Computed values

1. α-quartz SiO2(0001) surface bearing 9.7 geminal silanols per nm², with 3.5 OH per nm² then replaced by F, removal of one surface atom as SiF4(g), simulation cell with a 1.44 nm² cross-section parallel to the surface: rev-vdW-DF2//r2SCAN+rVV10 (remark: not checked against measurements; an upper bound) lowest-energy removal cost among the sites examined, any ligands taken off the surface 7.58 eV